crystal & space group & system & method & remark & result \\
\hline
potassium rubidium rhenium bromide KRbReBr6 & F-43m, #216 & - & r²SCAN & not the ground state & longitudinal speed of sound in a polycrystal 2.358 km/s; transverse speed of sound in a polycrystal 1.313 km/s; elastic Debye temperature 136.7 K \\
niobium aluminum carbide Nb4AlC3 & P6_3/mmc, #194 & tin-on-aluminum substitution (Sn_{Al}), 25% Sn substitution & HSE12s & - & density of states within about 0.4 eV of the Fermi level 0.279 states/eV per atom \\
TaRuCo2 intermetallic & I4/mmm, #139 & (100) slab, thickness t = 3.7 Å & HSE06 & doubtful: it includes the strain energy of another functional's geometry & surface energy 1.85 J/m2 \\
Hf2Au3 intermetallic & P4/nmm, #129 & (100) slab, thickness t = 3.5 Å & PET-OMat-S (machine-learned potential) & - & surface energy 1.50 J/m2 \\